DFT results

* tetragonal Y₂Pd₅In (I4mm): r²SCAN reflectance (λ = 450 nm) 51 %, reflectance (λ = 550 nm) 49 %, reflectance (λ = 633 nm) 51 %, reflectance (λ = 650 nm) 53 %
* tetragonal Hf₃Zn₂ (P4/mmm): r²SCAN reflectance (λ = 450 nm) 55 %, reflectance (λ = 550 nm) 54 %, reflectance (λ = 633 nm) 54 %, reflectance (λ = 650 nm) 54 %
* tetragonal ScHf₂Zr₅ (I4/mmm): r²SCAN reflectance (λ = 450 nm) 49 %, reflectance (λ = 550 nm) 55 %, reflectance (λ = 633 nm) 59 %, reflectance (λ = 650 nm) 60 %
* tetragonal Li₂Mg₂PdCuSn₂ (P4̄m2): r²SCAN reflectance (λ = 450 nm) 60 %, reflectance (λ = 550 nm) 48 %, reflectance (λ = 633 nm) 39 %, reflectance (λ = 650 nm) 36 %